DFT results

r2SCAN+rVV10 run on ZnHf₅Sb₃ in P6₃/mcm finished: net magnetization = 0.00 μB/atom
r²SCAN run on V₃SiC in Cmcm finished: net magnetization = 0.00 μB/atom
r2SCAN+rVV10 run on BiBa₂ in I4/mmm finished: net magnetization = 0.00 μB/atom
r²SCAN run on Ag₂GeTeS₂ in Cmc2₁ finished: net magnetization = 0.00 μB/atom
r²SCAN run on Zr4FeCo in I422 finished: net magnetization = 0.00 μB/atom
r²SCAN run on FeNiAl5 in Cmcm finished: net magnetization = 0.00 μB/atom
r²SCAN run on AsN₉ in P2₁/c finished: net magnetization = 0.00 μB/atom
r²SCAN run on Ru₃La₄ in I4̄3d finished: net magnetization = 0.00 μB/atom
HSE06 run on orthorhombic sodium tantalate in Pnma finished: net magnetization = 0.00 μB/atom
r²SCAN run on CaGeO3 in C2/c finished: net magnetization = 0.00 μB/atom
r²SCAN run on TaZr₃N₂ in P4/nmm finished: net magnetization = 0.00 μB/atom
r²SCAN run on CeV2O5 in Cmcm finished: net magnetization = 0.00 μB/atom